Simulation summary

We ran ωB97M-V//ωB97X-D3(BJ) on gaseous Ti(OMe)4(AsH3) (name: (arsine)tetramethoxotitanium) and found that its Ti 3d share of the extra electron's orbital in the fragmented anion is 82 %, its O 2p share of the extra electron's orbital in the fragmented anion is 8 %, its share of the extra electron's orbital in the fragmented anion that lies outside the free atoms' occupied shells is 8 % and its root-mean-square radius of the extra electron's orbital in the fragmented anion is 1.2 Å.